Q: What does DD-PBE0 give for an O vacancy holding two H in amorphous InGaZnO4 (cooled at 3 K/ps) (site mean, EF set to the CBM, μ values = ½E(O2) and ½E(H2)) (remark: a learned potential made the glass; not checked against measurements)?
A: The energy of formation for charge state +2 is 3.69 eV and the energy of formation for charge state 0 is 3.92 eV.

Task: estimate the DFT-HSE06 result for fluorine substituting for oxygen in amorphous indium zinc oxide with In:Zn = 1:3 (O site with nearest neighbors before doping at 1.95, 2.00, 2.03 Å (Zn) and 2.05 Å (In), EC − EF = 0, energies referred to ½F2 and ½O2) (remark: a learned potential made the glass; not checked against measurements; one site in one model; includes a lasting rearrangement of the glass).
Answer: energy of formation for charge state -1 2.05 eV

Q: What does DFT-HSE06 give for a vacant Ge site near the interface between a SiO2 layer and the underlying Si0.75Ge0.25(001) held at the in-plane lattice constant of Si (7.7 Å into the Si0.75Ge0.25 from interface 1, at a site bonded to 1 Ge + 3 Si, Fermi level at the VBM of Si0.75Ge0.25, against Ge) (remark: one site in one model; not converged with the cell's size; not checked against measurements)?
A: The formation energy for a defect charge of -1 is 4.19 eV and the formation energy for a defect charge of -2 is 4.84 eV.

Q: What does RPBE//rev-vdW-DF2 give for CH3CCH3 surface species on a NiSi2(111) slab with silicon termination (remark: the same calculation in rev-vdW-DF2 missed its lab check)?
A: The formation energy referenced to gas-phase CH4 and H2 is 3.39 eV.

Q: What does DFT-r2SCAN give for the N_O defect in a-In-Ga-Zn-O with a cation ratio of In:Ga:Zn = 2:1:2 (Fermi level at the conduction band edge, reference states ½N2 and ½O2, oxygen site with original nearest neighbors Zn (1.98 Å) and In (2.08, 2.09 Å)) (remark: a learned potential made the glass; not checked against measurements, and a related check on crystals missed; one site in one model)?
A: The energy of formation for charge state +1 is 5.31 eV and the energy of formation for charge state -1 is 4.22 eV.

Q: What does optB88-vdW//rev-vdW-DF2 give for TaNBr* on the N-terminated ε-TaN(10-11) surface (remark: the same calculation in rev-vdW-DF2 missed its lab check)?
A: The reaction energy to form it from solid tantalum and gaseous HBr, NH3 and H2 is -3.29 eV.

Q: What does RPBE on r2SCAN geometries give for a neutral aluminum-site vacancy in cubic NiAl (nickel monoaluminide) (space group Pm-3m) (remark: not checked against measurements; the vacancy reconstructs)?
A: The formation energy referenced to bulk Al is 2.08 eV.

Task: estimate the DD-PBE0 result for one added water molecule (whole or as two hydroxyls) in amorphous Ga-Zn oxide (Ga:Zn = 1:5) (at a site beside a void where it rests at charge 0 as two hydroxyls, with O bonded to Zn at 2.02 Å, Zn at 2.03 Å, Zn at 2.22 Å, and O bonded to Zn at 1.99 Å, Zn at 2.03 Å, Zn at 2.08 Å, Fermi level at the conduction band minimum, against water vapour) (remark: a learned potential made the glass; not checked against measurements, and a related check on crystals missed; without dispersion; one site in one model; includes a lasting rearrangement of the glass).
Answer: energy of formation for charge state 0 -1.42 eV

Q: What does HISS give for F interstitial in amorphous In-Ga-Zn-O (In:Ga:Zn = 1:1:4) (site where it relaxes to a fluoride ion in charge state -1, F coordinated to two Zn atoms at 1.93 and 2.15 Å, EF at the CBM, relative to ½F2) (remark: a learned potential made the glass; not checked against measurements; one site in one model)?
A: The energy of formation for charge state -1 is -3.66 eV.

Q: What does HSE06 (relaxed in HSE06) give for the N_O defect in a-In-Ga-Zn-O with a cation ratio of In:Ga:Zn = 10:1:1 (O site with O–In bonds of 2.07, 2.10 and 2.16 Å before defect formation, εF at the CBM, μ = ½E(N2) and ½E(O2)) (remark: a learned potential made the glass; not checked against measurements, and a related check on crystals missed; one site in one model)?
A: The energy of formation for charge state +1 is 5.24 eV, the energy of formation for charge state 0 is 4.47 eV and the energy of formation for charge state -1 is 4.84 eV.

Q: What does rev-vdW-DF2 give for AlH(EtCp) adsorbed on Al-terminated RuAl(100) (remark: this method missed its lab check)?
A: The energy of formation from Al(s), CH4(g) and H2(g) is 6.05 eV.

Q: What does RPBE//rev-vdW-DF2 give for c-[C(CH(CH)(CH2))CCHC(CH3)(O)CCH] adsorbed on Ru(10-15) (remark: the same calculation in rev-vdW-DF2 missed its lab check)?
A: The formation energy w.r.t. CH4(g) + H2O(g) + H2(g) is 13.17 eV.

Task: estimate the HSE06 (relaxed in HSE06) result for Cl on O's site in amorphous In-Ga-Zn oxide (In:Ga:Zn = 1:1:2) (at an O site originally bonded to Zn at 1.97 Å, Zn at 2.07 Å, In at 2.13 Å, In at 2.29 Å, Fermi level at the conduction band minimum, against ½Cl2 and ½O2) (remark: a learned potential made the glass; not checked against measurements; one site in one model; includes a lasting rearrangement of the glass).
Answer: energy of formation for charge state -1 4.20 eV

Task: estimate the RPBE//rev-vdW-DF2 result for Al(Me-amd)(CH3) adsorbed on Cu(111) (Me-amd: N,N'-dimethylacetamidinate) (remark: the same calculation in rev-vdW-DF2 missed its lab check).
Answer: reaction energy to form it from solid aluminum and gaseous CH4, NH3 and H2 4.94 eV

Q: What does r2SCAN+rVV10//rev-vdW-DF2 give for CH3NC on the (110) surface of molybdenum (remark: the same calculation in rev-vdW-DF2 missed its lab check)?
A: The formation energy w.r.t. CH4(g) + NH3(g) + H2(g) is 1.33 eV.

Task: estimate the rev-vdW-DF2 result for COH adsorbed on Si-terminated MnP-type RhSi(011) (axes b < a < c) (remark: this method missed its lab check).
Answer: formation energy w.r.t. CH4(g) + H2O(g) + H2(g) 2.57 eV

Q: What does rev-vdW-DF2 give for atomic Si adsorbed on Si-terminated C54-TiSi2(111) precovered with 8.8 Si per nm² (periodic surface cell of 1.36 square nanometres) (remark: this method missed its lab check on clean surfaces)?
A: The formation energy referenced to gas-phase SiH4 and H2 is 0.36 eV.

Task: estimate the RPBE//rev-vdW-DF2 result for SiI2N(C(CH3)(NCH3))(CH3) adsorbed on Sc/Si-terminated ScSi(010) (axes c < a < b) (remark: the same calculation in rev-vdW-DF2 missed its lab check; the program warned about an electronic state; some starts fell apart, so it may be short-lived).
Answer: formation energy referenced to gas-phase CH4, NH3, SiH4, HI and H2 3.50 eV

Q: What does HSE06 (relaxed in HSE06) give for F interstitial in amorphous In-Ga-Zn-O (In:Ga:Zn = 1:3:2) (fluoride site at q = -1, bond lengths F–Zn 2.07 and 2.24 Å, F–Ga 2.09 Å, EF at the CBM, referenced to ½F2) (remark: a learned potential made the glass; not checked against measurements; one site in one model)?
A: The energy of formation for charge state -1 is -3.56 eV.

Q: What does DFT-HSE06 give for H_i in a-In-Zn-O (In:Zn = 5:1) (mean over 4 sites with 3 In around the site, Fermi level at the conduction band minimum, against ½H2) (remark: a learned potential made the glass; not checked against measurements)?
A: The defect formation energy ΔEf(q = -1) with q = -1 limited to hydride geometries is 1.54 eV.

Task: estimate the optB88-vdW//rev-vdW-DF2 result for CH2CHC(O)CHCHCHC on the (111) surface of rhodium (remark: the same calculation in rev-vdW-DF2 missed its lab check).
Answer: formation energy w.r.t. CH4(g) + H2O(g) + H2(g) 6.36 eV

Q: What does rev-vdW-DF2 give for CH2CC(C)CHCHC adsorbed on Ni/Si-terminated NiSi(111) (remark: this method missed its lab check)?
A: The formation energy referenced to gas-phase CH4 and H2 is 8.91 eV.

Task: estimate the r2SCAN+rVV10//rev-vdW-DF2 result for atomic B adsorbed on Al-terminated Al3Ti(110) (remark: the same calculation in rev-vdW-DF2 missed its lab check; the surface itself rearranges).
Answer: formation energy referenced to gas-phase BH3 and H2 0.37 eV

Q: What does DFT-r2SCAN give for missing O atom near the interface of amorphous HfO2 with amorphous In3GaZn2O8 (2.9 Å from interface 1 in a-In3GaZn2O8, coordinated by 2 Ga and 2 In, EF at the a-In3GaZn2O8 VBM, chemical potential referenced to O2 molecules) (remark: one site in one model; includes a wider rearrangement of the stack; not converged with the cell's size; a lower structure may be missing; not checked against measurements)?
A: The formation energy for a defect charge of +2 is 0.35 eV.